Simulation summary

NiCu2 in I4/mmm, -0.8% biaxial strain in the (001) plane / MEAM (force field) / energy relative to the unstrained cell: 0.748 meV/atom / mean in-plane stress, positive in tension: -1.349 GPa
rock salt cerium antimonide, +2% isotropic strain within the (001) plane / SevenNet-0 (machine-learned potential) / energy relative to the unstrained cell: 10.89 meV/atom / mean in-plane stress, positive in tension: 2.551 GPa
Pb2ZrNbO6 in P4/mmm, No. 123, uniaxial strain ∥ [110]: +3% / GGA-PBEsol (remark: doubtful) / energy relative to the unstrained cell: 5.523 meV/atom
magnesium germanium nitride in P3m1, No. 156, +2% isotropic strain within the (0001) plane / MACE-MPA-0 (machine-learned potential) / energy relative to the unstrained cell: 8.149 meV/atom / mean in-plane stress, positive in tension: 5.018 GPa